DFT results

When MnNa₂RbS₄ (space group #121) is calculated with hybrid DFT (HSE06), the calculated minimum direct band gap is 1.95 eV.

When SrHoAgTe3 (space group P21/m) is calculated with r²SCAN+rVV10 shifted to the HSE06 gap, the static index of refraction (electronic only) is 2.80, the high-frequency dielectric constant is 7.85, the refractive index at 589 nm is 3.18, the zero-frequency electronic birefringence Δn(0) is 0.054, the Δn at 589 nm is 0.092 and the E_onset (direct absorption, α = 1/μm) is 1.78 eV.

When AlGaRh₄Fe₂ (space group #123) is calculated with DFT (r2SCAN), the nearest-neighbour Fe–Rh distance is 2.59 Å, the nearest-neighbour Rh–Al distance is 2.59 Å and the nearest-neighbour Rh–Ga distance is 2.59 Å.

We ran DFT (r2SCAN) on SnCu₂La₂Ge (space group #187) and found that its tin 5s occupation number per atom is 1.4, its band center ε_5s − EF of occupied Sn states is -7.63 eV, its tin 5p occupation number per atom is 3.3, its band center ε_5p − EF of occupied Sn states is -2.11 eV, its germanium 4s occupation number per atom is 1.4 and its band center ε_4s − EF of occupied Ge states is -8.59 eV.

When Sc₆CO₂N₃ (space group #12) is calculated with DFT (r2SCAN), the Re εr at 633 nm wavelength is 5.9 and the Im(ε) at 633 nm is 1.5.

When HgRhS₂O₈ (space group #2) is calculated with DFT (r2SCAN), the electron density-of-states effective mass is 4.6 mₑ, the 300 K effective density of conduction-band states NC is 2.5e+20 cm^-3, the E(next same-spin CB) − E(lowest CB) is 0.70 eV, the hole effective mass is 9.4 mₑ, the valence-band density-of-states effective mass is 13 mₑ and the effective valence band density of states (300 K) is 1.2e+21 cm^-3.

When PdZnTlF₆ (space group #74) is calculated with r²SCAN shifted to the HSE06 gap, the refractive index along the a axis at 589 nm is 1.78, the real part of the refractive index for E ∥ b at 589 nm is 2.09 and the n (E ∥ c, λ = 589 nm) is 1.76.

We ran r²SCAN+rVV10 on C₄H₈F₄MoN₂O₄Zn (space group #152) and found that its electron density-of-states effective mass is 23 mₑ, its 300 K effective density of conduction-band states NC is 2.7e+21 cm^-3, its CB1–CB2 separation is 0.00 eV, its hole effective mass is 3.3 mₑ, its valence-band density-of-states effective mass is 3.2 mₑ and its effective valence band density of states (300 K) is 1.5e+20 cm^-3.